Relaxed structures from a DFT study of these cases:
- an O vacancy with added H near the interface of monoclinic HfO2(001) on amorphous SiO2
- an O vacancy near the interface of monoclinic HfO2(001) on amorphous SiO2

They can include metastable forms and reference structures, such as a clean host or a free molecule. Learned potentials proposed many of the starting structures, and made any amorphous part.

A periodic cell (HHf50O177Si39, charge +1), relaxed in r2SCAN:
267
Lattice="11.4649 0 0 0.1224 11.5557 0 0 0 26.6217" pbc="T T T"
O 0.54 4.077 0.041
O 10.482 1.836 0.096
O 2.887 8.643 0.074
O 7.941 8.836 0.117
O 3.444 11.314 0.096
O 1.2 6.726 0.21
O 6.128 4.161 0.297
O 2.775 2.29 0.507
O 9.638 5.285 0.53
O 0.589 9.296 0.503
O 7.448 0.254 0.607
O 5.485 7.02 0.716
Hf 5.678 11.396 0.655
Hf 3.576 6.779 0.886
Hf 9.995 9.008 0.967
Hf 0.773 2.224 1.208
Hf 7.742 4.492 1.227
Hf 9.118 0.782 1.389
Hf 4.702 3.189 1.366
Hf 2.395 10.085 1.544
Hf 0.13 5.579 1.571
O 3.6 4.918 1.75
Hf 6.822 7.997 1.678
O 1.181 0.303 1.779
O 8.289 2.684 1.805
O 5.843 9.735 1.894
O 10.632 7.352 2.011
O 5.456 1.449 2.359
O 10.118 10.687 2.402
O 0.902 3.765 2.533
O 7.737 6.165 2.457
O 3.272 8.338 2.564
O 10.804 1.74 2.736
O 8.609 8.664 2.741
O 6.281 4.025 2.817
O 3.831 10.955 2.794
O 1.629 6.257 2.868
O 3.521 2.85 3.215
O 10.31 5.106 3.224
O 8.117 0.546 3.276
O 1.228 9.724 3.276
O 5.861 7.569 3.486
Hf 0.319 11.547 3.649
Hf 7.121 2.286 3.662
Hf 2.614 4.62 3.693
Hf 9.492 6.96 3.709
Hf 4.817 9.343 3.745
Hf 3.953 1.052 4.012
Hf 10.86 3.35 4.13
Hf 1.758 7.928 4.132
Hf 8.653 10.302 4.098
Hf 6.306 5.686 4.162
O 1.917 0.784 4.415
O 8.848 3.013 4.5
O 4.308 5.381 4.505
O 6.639 10.011 4.476
O 11.214 7.546 4.596
O 5.843 1.306 5.036
O 1.295 3.639 5.092
O 8.202 5.925 5.104
O 10.528 10.55 5.058
O 3.634 8.247 5.176
O 11.13 1.468 5.35
O 6.586 3.772 5.374
O 8.942 8.382 5.411
O 4.353 10.722 5.361
O 2.057 6.084 5.462
O 3.569 2.063 5.888
O 10.489 4.392 5.942
O 1.349 8.983 5.936
O 8.256 11.313 5.933
O 5.95 6.603 6.065
Hf 1.572 1.741 6.277
Hf 8.484 4.022 6.305
Hf 6.259 10.961 6.297
Hf 3.922 6.361 6.395
Hf 10.845 8.619 6.362
Hf 9.879 0.419 6.713
Hf 5.291 2.739 6.689
Hf 0.75 5.069 6.786
Hf 7.694 7.345 6.787
Hf 3.094 9.661 6.751
O 6.714 9.129 7.129
O 2.124 11.456 7.065
O 8.96 2.233 7.174
O 4.379 4.547 7.18
O 11.317 6.871 7.29
O 6.178 1.049 7.68
O 1.629 3.368 7.707
O 8.554 5.63 7.732
O 10.849 10.281 7.672
O 3.986 7.962 7.803
O 0.068 1.292 7.965
O 6.994 3.579 7.953
O 4.763 10.526 7.95
O 2.441 5.908 8.109
O 9.337 8.173 8.105
O 8.783 0.073 8.544
O 4.241 2.44 8.514
O 1.976 9.302 8.537
O 11.081 4.703 8.603
O 6.667 7.024 8.729
Hf 7.85 1.841 8.945
Hf 5.681 8.82 8.946
Hf 1.072 11.137 8.9
Hf 3.316 4.201 8.995
Hf 10.21 6.511 9.113
Hf 4.662 0.615 9.301
Hf 0.082 2.892 9.345
Hf 7.103 5.112 9.279
Hf 9.383 9.849 9.382
Hf 2.471 7.582 9.461
O 2.669 0.281 9.7
O 7.394 9.527 9.769
O 9.559 2.44 9.914
O 5.133 5.002 9.906
O 0.535 7.04 9.988
O 11.269 10.132 10.24
O 6.505 0.842 10.334
O 1.903 3.244 10.277
O 8.815 5.41 10.384
O 4.466 7.731 10.441
O 5.109 10.23 10.526
O 0.427 1.034 10.58
O 7.238 3.316 10.55
O 2.848 5.588 10.738
O 9.735 7.891 10.852
O 4.215 1.777 11.004
O 11.099 3.979 11.195
O 2.122 8.802 11.151
O 8.974 10.959 11.154
Hf 2.298 1.268 11.575
Hf 9.078 3.652 11.585
Hf 4.644 6.014 11.612
Hf 7.056 10.473 11.624
Hf 0.143 8.284 11.76
Hf 10.617 0.016 11.878
Hf 1.34 4.655 11.927
Hf 5.954 2.148 11.957
Hf 3.873 9.49 11.96
O 6.709 6.024 12.244
O 3.033 11.163 12.323
O 7.512 8.744 12.416
O 4.948 3.971 12.541
O 1.448 6.814 12.62
Hf 8.549 7.15 12.609
H 6.806 5.187 12.737
O 10.981 9.849 12.74
O 9.625 1.732 12.799
O 2.437 3.067 12.783
O 7.262 0.641 12.888
O 3.941 7.645 13.028
O 7.549 3.093 13.074
O 9.25 5.051 13.129
O 5.49 10.372 13.107
O 0.729 0.687 13.153
O 10.533 7.096 13.341
O 4.845 1.404 13.511
O 3.235 5.355 13.519
Si 3.695 3.736 13.564
O 0.391 4.71 13.643
Si 8.235 1.72 13.665
Si 2.65 6.892 13.688
Si 10.551 5.547 14.02
Si 5.201 11.526 14.245
O 1.596 9.834 14.283
Si 0.887 11.338 14.493
O 3.835 3.28 15.05
O 2.227 7.424 15.137
O 3.986 10.895 15.084
O 10.837 11.13 15.066
O 8.191 1.683 15.282
O 6.189 0.148 15.402
Si 8.336 7.702 15.541
O 8.944 9.266 15.488
O 10.391 5.286 15.598
Si 1.562 8.846 15.594
O 1.636 0.446 15.698
O 11.479 8.73 15.99
Si 10.323 9.892 16.009
Si 6.887 1.321 16.246
O 6.852 7.804 16.241
Si 2.98 11.107 16.312
O 5.968 2.663 16.431
Si 4.574 3.493 16.471
O 4.714 5.098 16.615
O 2.424 9.623 16.73
O 9.154 7.046 16.877
Si 10.285 5.923 17.096
O 3.528 0.32 17.548
O 0.252 6.564 17.513
O 4.679 7.637 17.539
O 10.207 10.464 17.498
O 3.514 2.964 17.552
O 7.215 0.735 17.713
Si 6.207 8.227 17.654
Si 4.269 6.093 17.832
O 6.416 9.814 17.822
O 2.7 5.992 18.127
O 10.01 4.811 18.282
Si 3.113 1.65 18.392
O 1.536 1.585 18.696
Si 7.046 11.014 18.706
Si 1.275 6.394 18.752
O 6.769 7.569 19.049
O 5.115 5.535 19.092
Si 10.065 10.612 19.089
O 8.471 10.663 19.414
O 10.723 0.393 19.541
O 1.407 7.762 19.585
O 4.013 1.71 19.713
Si 10.761 4.429 19.705
O 0.7 5.241 19.727
O 5.918 11.298 19.832
Si 0.413 1.468 19.867
O 11.104 2.873 19.92
Si 6.227 6.336 19.945
O 10.789 9.375 19.854
O 7.461 5.379 20.308
O 1.834 10.173 20.45
Si 0.767 8.942 20.461
Si 4.858 0.74 20.684
O 9.869 4.834 20.997
O 1.215 1.041 21.236
O 5.477 6.735 21.346
O 5.925 1.647 21.486
Si 8.38 4.976 21.574
Si 2.219 11.262 21.603
O 3.83 11.545 21.585
O 5.252 4.128 21.937
O 0.572 8.493 22.016
O 7.788 3.564 22.177
Si 6.287 2.949 22.351
Si 5.053 5.649 22.472
O 8.323 6.173 22.695
O 3.562 5.78 23.032
O 1.724 10.612 23.032
Si 0.757 9.326 23.389
O 6.001 5.818 23.779
O 6.058 2.434 23.883
O 10.783 9.793 23.948
Si 7.393 6.577 23.975
O 10.125 0.686 24.324
O 1.71 4.693 24.342
O 7.116 8.139 24.26
O 11.252 2.972 24.404
Si 3.235 5.164 24.503
O 8.282 10.39 24.497
O 3.52 1.411 24.579
O 1.336 8.385 24.578
O 10.703 5.485 24.755
Si 9.812 10.748 24.794
Si 4.804 2.41 24.877
O 4.139 3.872 24.907
Si 0.34 4.352 25.049
Si 11.087 1.602 25.195
O 8.126 5.992 25.311
Si 7.276 9.39 25.289
O 1.117 1.056 25.681
O 3.477 6.222 25.651
O 5.941 10.175 25.712
Si 9.672 6.191 25.771
Si 2.754 1.08 25.971
O 10.131 7.7 26.011
Si 1.386 8.207 26.176
O 5.208 1.819 26.359
O 9.976 10.755 26.418

A periodic cell (HHf50O177Si39, charge +1), relaxed in r2SCAN:
267
Lattice="11.4649 0 0 0.1224 11.5557 0 0 0 26.6217" pbc="T T T"
O 10.475 1.846 0.11
O 0.53 4.088 0.055
O 2.875 8.655 0.084
O 7.932 8.839 0.119
O 3.438 11.327 0.107
O 1.19 6.736 0.222
O 6.127 4.171 0.319
O 2.767 2.303 0.52
O 9.625 5.299 0.539
O 0.579 9.308 0.516
O 7.442 0.27 0.611
O 5.472 7.029 0.732
Hf 5.674 11.406 0.657
Hf 3.562 6.79 0.9
Hf 9.985 9.02 0.975
Hf 0.764 2.241 1.224
Hf 7.739 4.504 1.252
Hf 9.109 0.796 1.402
Hf 4.697 3.198 1.382
Hf 0.117 5.592 1.583
Hf 2.387 10.099 1.554
Hf 6.811 8.011 1.686
O 1.172 0.319 1.79
O 8.289 2.699 1.829
O 3.59 4.927 1.758
O 5.836 9.751 1.904
O 10.618 7.364 2.022
O 5.447 1.46 2.375
O 10.109 10.701 2.412
O 0.888 3.783 2.547
O 7.728 6.179 2.479
O 3.264 8.354 2.572
O 8.598 8.681 2.744
O 10.794 1.756 2.753
O 6.277 4.036 2.843
O 3.819 10.968 2.809
O 1.623 6.275 2.868
O 3.51 2.864 3.227
O 10.293 5.121 3.238
O 8.106 0.561 3.283
O 1.217 9.74 3.282
O 5.856 7.589 3.496
Hf 0.189 0.008 3.659
Hf 7.12 2.301 3.688
Hf 2.603 4.636 3.699
Hf 9.479 6.979 3.721
Hf 4.811 9.361 3.756
Hf 3.948 1.069 4.027
Hf 1.75 7.945 4.136
Hf 8.643 10.318 4.106
Hf 10.836 3.366 4.152
Hf 6.299 5.706 4.178
O 1.909 0.798 4.427
O 8.832 3.03 4.54
O 4.301 5.404 4.5
O 6.63 10.03 4.494
O 11.204 7.566 4.6
O 5.838 1.329 5.057
O 1.28 3.656 5.103
O 8.198 5.943 5.14
O 10.517 10.565 5.068
O 3.621 8.267 5.178
O 11.12 1.485 5.365
O 6.578 3.801 5.412
O 8.928 8.404 5.408
O 4.35 10.739 5.376
O 2.047 6.098 5.454
O 3.565 2.077 5.899
O 1.34 9.005 5.942
O 8.247 11.349 5.931
O 10.472 4.412 5.964
O 5.936 6.635 6.064
Hf 1.567 1.754 6.287
Hf 6.254 10.991 6.31
Hf 8.461 4.062 6.355
Hf 3.912 6.379 6.391
Hf 10.832 8.646 6.357
Hf 9.865 0.443 6.726
Hf 5.28 2.771 6.716
Hf 0.75 5.076 6.781
Hf 7.681 7.363 6.805
Hf 3.084 9.675 6.758
O 2.123 11.473 7.081
O 8.952 2.266 7.204
O 4.337 4.557 7.16
O 6.732 9.169 7.158
O 11.317 6.887 7.279
O 6.175 1.081 7.709
O 1.612 3.376 7.709
O 10.839 10.308 7.674
O 8.557 5.665 7.801
O 3.984 7.982 7.794
O 0.061 1.299 7.979
O 6.985 3.644 8.023
O 4.761 10.55 7.963
O 2.42 5.935 8.097
O 9.339 8.203 8.081
O 8.738 0.084 8.54
O 4.214 2.452 8.521
O 1.977 9.314 8.547
O 11.091 4.714 8.614
O 6.634 7.047 8.694
Hf 5.657 8.839 8.948
Hf 1.074 11.144 8.906
Hf 7.841 1.895 8.953
Hf 3.291 4.224 8.995
Hf 10.229 6.524 9.071
Hf 4.652 0.648 9.315
Hf 0.088 2.899 9.358
Hf 7.095 5.209 9.424
Hf 9.375 9.87 9.365
Hf 2.472 7.577 9.47
O 2.678 0.284 9.72
O 9.569 2.421 9.932
O 5.085 4.958 9.851
O 7.397 9.459 9.851
O 0.518 7.063 10.003
O 11.25 10.133 10.228
O 1.912 3.244 10.284
O 6.514 0.848 10.375
O 4.419 7.778 10.41
O 8.924 5.443 10.473
O 5.116 10.262 10.534
O 0.445 1.027 10.584
O 7.271 3.327 10.596
O 2.843 5.619 10.719
O 9.683 7.928 10.797
O 4.231 1.801 11.025
O 8.97 10.982 11.132
O 11.123 3.932 11.218
O 2.103 8.832 11.166
O 6.722 6.238 11.543
Hf 2.314 1.27 11.592
Hf 9.102 3.585 11.63
Hf 4.752 6.006 11.578
Hf 7.039 10.571 11.563
Hf 0.139 8.287 11.763
Hf 10.626 0.014 11.865
Hf 1.362 4.667 11.927
Hf 3.864 9.475 11.945
Hf 5.963 2.189 12.006
Hf 8.559 6.93 12.278
O 3.092 11.177 12.347
O 4.965 4.006 12.568
O 1.458 6.846 12.636
O 7.675 8.809 12.569
O 10.983 9.857 12.735
O 9.65 1.706 12.826
O 2.455 3.074 12.79
O 7.295 0.602 12.913
O 3.984 7.627 13.013
O 0.738 0.663 13.148
O 7.58 3.043 13.12
O 9.22 5.037 13.117
O 5.557 10.301 13.117
O 10.495 7.064 13.208
O 4.895 1.346 13.514
H 7.427 8.882 13.505
Si 3.696 3.77 13.577
O 0.363 4.728 13.619
O 3.194 5.347 13.564
Si 8.26 1.675 13.7
Si 2.68 6.899 13.68
Si 10.527 5.569 13.992
Si 5.236 11.469 14.249
O 1.605 9.807 14.269
Si 0.889 11.306 14.483
O 3.88 3.244 15.035
O 2.279 7.422 15.14
O 4.011 10.839 15.078
O 10.846 11.08 15.076
O 8.219 1.623 15.315
O 6.212 0.095 15.419
O 8.947 9.168 15.418
Si 8.317 7.594 15.545
O 10.396 5.328 15.576
Si 1.572 8.821 15.583
O 1.656 0.426 15.668
O 11.483 8.664 15.943
Si 10.31 9.811 15.972
O 6.837 7.796 16.246
Si 6.901 1.276 16.266
Si 2.99 11.082 16.294
O 5.986 2.622 16.439
Si 4.597 3.463 16.466
O 4.729 5.068 16.62
O 2.405 9.614 16.728
O 9.121 7.003 16.921
Si 10.279 5.901 17.101
O 3.538 0.298 17.528
O 3.526 2.938 17.539
O 0.234 6.552 17.54
O 4.665 7.61 17.545
O 10.157 10.344 17.472
O 7.219 0.7 17.737
Si 6.191 8.205 17.663
Si 4.26 6.062 17.832
O 6.395 9.792 17.841
O 2.688 5.955 18.111
O 10.013 4.756 18.257
Si 3.121 1.625 18.377
O 1.542 1.569 18.674
Si 7.046 10.978 18.729
Si 1.271 6.346 18.762
O 5.096 5.512 19.103
O 6.757 7.544 19.052
Si 10.063 10.544 19.061
O 8.476 10.615 19.421
O 10.741 0.331 19.458
O 1.412 7.694 19.627
O 4.018 1.677 19.7
Si 10.751 4.374 19.688
O 0.699 5.17 19.713
Si 0.405 1.42 19.827
O 10.797 9.324 19.842
O 11.071 2.813 19.9
Si 6.214 6.313 19.949
O 5.93 11.272 19.863
O 7.448 5.354 20.306
Si 0.767 8.895 20.472
O 1.841 10.12 20.452
Si 4.854 0.719 20.691
O 9.858 4.797 20.976
O 1.195 0.993 21.202
O 5.47 6.724 21.348
O 5.903 1.639 21.5
Si 8.374 4.956 21.567
Si 2.209 11.229 21.591
O 3.818 11.526 21.582
O 5.242 4.122 21.951
O 0.551 8.475 22.032
O 7.778 3.55 22.18
Si 6.276 2.941 22.361
Si 5.048 5.646 22.482
O 8.322 6.16 22.682
O 3.559 5.783 23.046
O 1.713 10.599 23.027
Si 0.741 9.321 23.397
O 6.003 5.823 23.781
O 6.051 2.432 23.895
Si 7.397 6.58 23.964
O 10.771 9.8 23.954
O 10.119 0.696 24.335
O 7.122 8.144 24.252
O 11.242 2.982 24.419
O 1.711 4.691 24.358
Si 3.233 5.172 24.518
O 8.274 10.4 24.504
O 3.512 1.425 24.594
O 1.321 8.388 24.59
O 10.707 5.499 24.767
Si 9.803 10.757 24.802
Si 4.799 2.419 24.891
O 4.144 3.885 24.924
Si 0.337 4.36 25.062
Si 11.079 1.611 25.209
O 8.129 6.002 25.302
Si 7.27 9.392 25.289
O 1.11 1.065 25.692
O 3.468 6.234 25.663
O 5.935 10.178 25.718
Si 9.668 6.203 25.777
Si 2.745 1.093 25.985
O 10.127 7.712 26.021
Si 1.374 8.217 26.188
O 5.202 1.83 26.373
O 9.966 10.764 26.427

A periodic cell (HHf50O177Si39, charge +1), relaxed in r2SCAN:
267
Lattice="11.4649 0 0 0.1224 11.5557 0 0 0 26.6217" pbc="T T T"
O 10.476 1.851 0.111
O 0.532 4.093 0.054
O 2.877 8.659 0.088
O 7.931 8.842 0.119
O 3.439 11.332 0.11
O 1.189 6.742 0.219
O 6.131 4.175 0.324
O 2.77 2.307 0.523
O 9.622 5.304 0.532
O 0.58 9.313 0.517
O 7.442 0.272 0.617
O 5.469 7.031 0.738
Hf 5.675 11.407 0.658
Hf 3.558 6.792 0.9
Hf 9.985 9.023 0.975
Hf 0.767 2.243 1.223
Hf 7.744 4.505 1.256
Hf 9.111 0.797 1.404
Hf 4.699 3.2 1.385
Hf 0.117 5.595 1.579
Hf 2.389 10.102 1.557
Hf 6.81 8.014 1.687
O 1.174 0.322 1.794
O 8.291 2.699 1.834
O 3.591 4.927 1.759
O 5.834 9.753 1.905
O 10.619 7.366 2.022
O 5.449 1.462 2.38
O 10.111 10.704 2.415
O 0.888 3.785 2.545
O 7.729 6.182 2.479
O 3.265 8.358 2.577
O 8.598 8.684 2.745
O 10.795 1.757 2.753
O 6.279 4.036 2.848
O 3.82 10.972 2.815
O 1.624 6.278 2.863
O 3.511 2.865 3.233
O 10.29 5.12 3.232
O 8.109 0.562 3.288
O 1.216 9.741 3.284
O 5.86 7.592 3.501
Hf 0.186 0.007 3.66
Hf 7.118 2.299 3.691
Hf 2.602 4.637 3.697
Hf 9.48 6.979 3.719
Hf 4.811 9.363 3.76
Hf 3.952 1.07 4.032
Hf 10.836 3.366 4.147
Hf 1.75 7.946 4.137
Hf 8.642 10.318 4.109
Hf 6.3 5.707 4.179
O 1.911 0.796 4.431
O 8.831 3.026 4.543
O 4.302 5.404 4.5
O 6.629 10.037 4.493
O 11.204 7.562 4.604
O 5.839 1.328 5.064
O 1.274 3.655 5.098
O 8.198 5.944 5.139
O 10.518 10.562 5.072
O 3.624 8.265 5.182
O 11.119 1.482 5.364
O 6.577 3.799 5.419
O 2.047 6.097 5.445
O 8.927 8.405 5.406
O 4.35 10.739 5.382
O 3.567 2.079 5.91
O 1.343 9.004 5.944
O 8.248 11.341 5.943
O 10.466 4.419 5.956
O 5.939 6.627 6.068
Hf 1.565 1.743 6.281
Hf 6.253 10.987 6.317
Hf 8.461 4.051 6.357
Hf 3.914 6.381 6.387
Hf 10.832 8.653 6.36
Hf 9.864 0.443 6.737
Hf 5.283 2.774 6.725
Hf 0.733 5.09 6.765
Hf 7.687 7.366 6.796
Hf 3.087 9.672 6.766
O 6.714 9.15 7.142
O 2.124 11.469 7.084
O 8.958 2.265 7.212
O 4.333 4.561 7.17
O 11.329 6.897 7.287
O 6.173 1.083 7.714
O 1.62 3.384 7.691
O 10.849 10.309 7.68
O 8.582 5.674 7.794
O 3.987 7.975 7.803
O 0.068 1.303 7.98
O 7.006 3.653 8.034
O 4.767 10.549 7.974
O 2.406 5.942 8.082
O 9.343 8.202 8.076
O 4.228 2.464 8.545
O 8.763 0.094 8.553
O 11.104 4.707 8.609
O 1.985 9.309 8.556
O 6.626 7.023 8.704
Hf 3.174 4.19 8.93
Hf 1.081 11.143 8.916
Hf 7.83 1.879 8.975
Hf 5.67 8.839 8.957
Hf 10.26 6.537 9.093
Hf 4.674 0.638 9.338
Hf 0.031 2.887 9.372
Hf 7.215 5.241 9.411
Hf 9.381 9.864 9.378
Hf 2.496 7.576 9.482
O 2.684 0.296 9.725
O 7.396 9.504 9.787
O 5.126 4.788 9.878
O 9.542 2.422 9.956
O 0.567 6.993 10.03
H 5.377 3.908 10.209
O 11.274 10.124 10.237
O 1.875 3.234 10.268
O 6.518 0.851 10.384
O 8.974 5.401 10.431
O 4.456 7.713 10.415
O 5.115 10.23 10.546
O 0.436 1.022 10.588
O 7.23 3.342 10.608
O 2.924 5.574 10.698
O 9.726 7.92 10.775
O 4.24 1.808 11.041
O 11.113 3.912 11.238
O 2.125 8.813 11.162
O 8.987 10.954 11.155
O 6.722 6.176 11.546
Hf 2.304 1.287 11.59
Hf 9.08 3.604 11.666
Hf 4.75 6.062 11.692
Hf 7.087 10.428 11.659
Hf 0.134 8.275 11.76
Hf 1.352 4.686 11.899
Hf 10.755 11.554 11.882
Hf 3.868 9.509 11.965
Hf 5.985 2.09 12.059
O 3.068 11.192 12.345
Hf 8.486 7.048 12.403
O 4.992 3.978 12.546
O 7.61 8.747 12.47
O 1.491 6.836 12.625
O 11.01 9.843 12.748
O 9.656 1.685 12.841
O 2.459 3.107 12.767
O 7.303 0.554 12.951
O 4.001 7.641 13.028
O 7.577 2.997 13.133
O 5.504 10.309 13.137
O 0.748 0.68 13.158
O 9.234 5 13.151
O 10.505 7.057 13.2
O 3.291 5.379 13.538
O 4.875 1.328 13.556
Si 3.72 3.767 13.552
O 0.404 4.744 13.611
Si 8.275 1.636 13.721
Si 2.689 6.903 13.691
Si 10.544 5.561 13.983
O 1.625 9.825 14.282
Si 5.226 11.448 14.292
Si 0.904 11.325 14.495
O 3.874 3.262 15.021
O 2.278 7.428 15.142
O 4.008 10.819 15.129
O 10.858 11.1 15.076
O 8.226 1.609 15.337
O 6.207 0.091 15.448
O 8.947 9.208 15.398
Si 8.302 7.649 15.478
O 10.44 5.337 15.571
Si 1.565 8.829 15.588
O 1.665 0.437 15.689
O 11.472 8.671 15.92
Si 10.309 9.827 15.962
O 6.829 7.821 16.203
Si 6.9 1.278 16.28
Si 2.979 11.076 16.331
O 5.985 2.629 16.428
Si 4.593 3.467 16.455
O 4.72 5.072 16.613
O 2.376 9.611 16.755
O 9.107 7.021 16.851
Si 10.269 5.935 17.078
O 3.524 2.93 17.522
O 0.209 6.601 17.549
O 4.667 7.615 17.52
O 10.164 10.35 17.468
O 3.524 0.285 17.569
Si 6.197 8.207 17.631
O 7.208 0.714 17.758
Si 4.248 6.074 17.817
O 6.398 9.792 17.844
O 2.671 5.979 18.085
O 10 4.79 18.24
Si 3.118 1.635 18.386
O 1.539 1.592 18.681
Si 7.041 10.979 18.735
Si 1.26 6.37 18.753
O 6.76 7.528 19.017
O 5.069 5.522 19.097
Si 10.062 10.552 19.057
O 8.475 10.618 19.42
O 10.736 0.343 19.454
O 1.417 7.705 19.635
O 4.023 1.701 19.704
Si 10.739 4.394 19.664
O 0.693 5.181 19.692
Si 0.392 1.439 19.823
O 10.797 9.335 19.842
O 11.053 2.83 19.879
Si 6.204 6.314 19.929
O 5.922 11.274 19.868
O 7.431 5.348 20.292
Si 0.767 8.908 20.472
O 1.835 10.138 20.453
Si 4.851 0.731 20.692
O 9.85 4.815 20.957
O 1.179 1.012 21.202
O 5.469 6.731 21.334
O 5.906 1.643 21.503
Si 8.367 4.965 21.552
Si 2.198 11.25 21.591
O 3.807 11.548 21.582
O 5.241 4.128 21.95
O 0.551 8.489 22.033
O 7.779 3.56 22.177
Si 6.277 2.949 22.359
Si 5.048 5.655 22.472
O 8.317 6.174 22.663
O 3.561 5.791 23.043
O 1.704 10.619 23.028
Si 0.741 9.335 23.397
O 6.003 5.837 23.772
O 6.055 2.441 23.896
Si 7.399 6.591 23.95
O 10.769 9.804 23.96
O 7.125 8.154 24.246
O 10.121 0.701 24.338
O 11.244 2.988 24.419
O 1.717 4.693 24.358
Si 3.238 5.178 24.516
O 8.272 10.411 24.509
O 3.516 1.431 24.596
O 1.326 8.403 24.59
O 10.714 5.507 24.765
Si 9.803 10.764 24.805
Si 4.803 2.426 24.892
O 4.15 3.892 24.926
Si 0.341 4.366 25.06
Si 11.081 1.618 25.209
O 8.134 6.009 25.284
Si 7.27 9.397 25.288
O 1.112 1.074 25.696
O 3.47 6.239 25.663
O 5.935 10.181 25.72
Si 9.669 6.208 25.77
Si 2.749 1.099 25.986
O 10.127 7.716 26.021
Si 1.375 8.224 26.188
O 5.206 1.835 26.375
O 9.965 10.77 26.43
